Task: estimate the HSE result for RbAlPH (space group P63mc).
Answer: min. optical phonon freq. at Γ (imag. as negative) 61.39 1/cm

Q: What does MS-PBEl give for SrLaAuGa (space group F4̄3m)?
A: The density of states within about 0.2 eV of the Fermi energy is 0.696 states/eV per atom and the mean Fermi speed is 4.727 10⁵ m/s.

Task: estimate the BEEF-vdW result for HfVSe₂Te₂ (space group P6̄m2) (lattice parameters set to HfMoSe₂Te₂ values).
Answer: net magnetization 0.2 μB per atom

Q: What does AM05 give for Cu₃Si₂ (space group R3̄m)?
A: The average volume per atom is 12 Å³/atom.